DFT results

The (110) surface plane of tetragonal Co2 Cu1 Ti3 (space group P4/mmm) (8.3 Å film) was studied in SOGGA, where its magnetic moment equals 0.05 μB/atom.

Within DFT-r2SCAN, CmPd3 (space group Pm-3m) (remark: not the ground state) is found to have a magnetic moment of 1.78 μB/atom.

Within r2SCAN+SOC, the (10-10) surface plane of hexagonal Be2 Ru1 (space group P6_3/mmc) (3.7 Å film) is found to have a work function of 4.61 eV.

Within rev-vdW-DF2, orthorhombic Cd1 Ga2 Mg1 Pt4 (space group Cmmm) is found to have a volume of 15.6 Å³/atom.

Within DFT-r2SCAN, orthorhombic Eu1 In1 Zn1 (space group Imm2) is found to have a formation energy of -0.50 eV/atom.

Within DFT-PBEsol, the (11-20) surface plane of rhombohedral Cd1 Hg3 S2 Te2 (space group R3m) (10.9 Å film) is found to have a surface energy of 0.15 J/m2.

Within DFT-PBEsol, a F substitutional on O (4-fold site) in tetragonal Gd1 K1 Na1 O5 Ta1 (space group P4/nmm) (1 in 20) is found to have a lattice constant a of 5.674 Å, a lattice constant c of 8.245 Å, a mean distance from the doped site to its nearest neighbour of 2.089 Å and a change in volume per atom of 1.546 %.

Within MACE-MPA-0 (machine-learned potential), a neutral vacancy on the In sublattice in orthorhombic Ca1 In1 Zn1 (space group Pnma) (24-atom cell, from the pure elements) is found to have a formation energy of 1.45 eV.

Within BEEF-vdW, the (100) surface plane of orthorhombic Al3 Pd1 (space group Pnma) (13.4 Å film) (remark: doubtful: it includes the strain energy of another functional's geometry) is found to have a surface energy of 1.50 J/m2.

A neutral vacancy on the Pd sublattice (site 2 of 5) in tetragonal In3 Pd12 W1 (space group P4/mmm) (32-atom cell) was studied in DFT-HSE06, where its density of states within about 0.4 eV of the Fermi level equals 0.300 states/eV per atom.

tetragonal B2 Nb3 (space group P4/mbm) was studied in DFT-HSE06, where its formation energy equals -0.79 eV/atom.

monoclinic Lu1 O8 Sc1 Ta2 (space group P2) was studied in DFT-r2SCAN, where its formation energy equals -3.52 eV/atom.

A neutral Hf vacancy in HfZrTi3N5 (space group R3m) (40-atom cell, from the pure elements) was studied in PET-OMat-S (machine-learned potential), where its formation energy equals 2.64 eV.

Within DFT-PBEsol, rhombohedral Al1 Cr1 In2 O6 (space group R3) is found to have a theoretical widest gap near the Fermi level of 0.668 eV and a theoretical gap between filled and empty levels of 0.668 eV.

The (001) surface plane of tetragonal In4 Rh1 (space group P4/mmm) (17.9 Å film) was studied in TASK, where its density of states within about 0.2 eV of the Fermi level equals 0.420 states/eV per atom.

Within DFT-PBEsol, the (100) surface of SrNiAgGe (space group P4/nmm) (5.9 Å film) is found to have a mean distance to the nearest neighbour of 2.582 Å, a distance between the film's outermost nuclei of 5.406 Å and a shortest distance between two atoms of 2.292 Å.

The (110) surface plane of monoclinic Se8 Sn2 Zr3 (space group C2/m) (13.3 Å film) was studied in HISS, where its theoretical band gap equals 1.52 eV.

Within DFT-r2SCAN, monoclinic Mg1 Ni6 Ti5 (space group C2/m) is found to have a density of states within about 0.4 eV of the Fermi level of 0.929 states/eV per atom.

Within DFT (LDA), the (001) surface plane of baryte-type cesium permanganate (11.9 Å film) is found to have an electron affinity of 5.08 eV.

Within PET-MAD-S 1.6 (machine-learned potential), Pb substituting for Sb (4-fold site) in LaIrPdSb2 (space group Cmme) (1 in 12) is found to have a substitution energy of 1.08 eV.

Within DFT-HSE06, a neutral vacancy on the Pd sublattice (site 3 of 4) in tetragonal Bi1 Hf2 Pd9 (space group P4/mmm) (24-atom cell, from the pure elements) (remark: doubtful: it includes the strain energy of another functional's geometry) is found to have a formation energy of 2.51 eV.

A (0001)-oriented film of Co3 Fe2 (about 8 Å thick ({111} on the underlying cubic axes), with Ni for the outermost Co) was studied in optB88-vdW, where its work function equals 4.12 eV.

The (100) surface plane of orthorhombic Be1 S2 Zn1 (space group Pmn2_1) (10.8 Å film) was studied in TASK, where its electron affinity equals 2.20 eV.

SnGe7SeTe7 (space group P1) was studied in DFT-HSE06, where its theoretical widest gap near the Fermi level equals 0.296 eV and its theoretical gap between filled and empty levels equals 0.296 eV.

The (10-10) surface of Y3NiZn2Al3 (space group P-62m) (6.0 Å film) was studied in vdW-DF3-opt2, where its work function equals 3.27 eV.

Within HSEsol, trigonal Co3 Cu5 Ni2 (space group P3m1) is found to have a density of states within about 0.4 eV of the Fermi level of 0.399 states/eV per atom, a spin polarisation near the Fermi level of -42.98 % and a largest spin moment on one atom of 2.142 μB.

Within r2SCAN+D3(BJ), the (001) surface plane of tetragonal Cs1 Nb1 Te4 Tl2 (space group I-42m) (9.0 Å film) is found to have a surface energy of 0.20 J/m2.

A Ga substitutional on Sn (8-fold site) in rhombohedral Co3 Se2 Sn2 (space group R-3m) (1 in 8) was studied in DFT-PBEsol, where its lattice constant a equals 5.310 Å, its lattice constant c equals 13.58 Å, its mean distance from the doped site to its 8 nearest neighbours equals 2.675 Å and its change in volume per atom equals -1.403 %.

The (10-10) surface plane of hexagonal Bi1 Ca1 Cu1 (space group P6_3mc) (15.9 Å film) was studied in DFT-r2SCAN, where its ionization potential equals 3.80 eV.

The (10-10) surface plane of trigonal Co4 Ir1 Pt1 (space group P-3m1) (11.3 Å film) was studied in DFT-HSE06, where its theoretical band gap equals 0.00 eV.

An As substitutional on Sb in orthorhombic Fe1 Pt1 Sb2 Ti2 (space group Fdd2) (1 in 8) was studied in MACE-MPA-0+D3(BJ) (machine-learned potential), where its substitution energy equals 0.03 eV.

The (001) surface plane of β-TiCu4 (6.4 Å film) was studied in vdW-DF-cx (remark: doubtful: it includes the strain energy of another functional's geometry), where its surface energy equals 2.54 J/m2.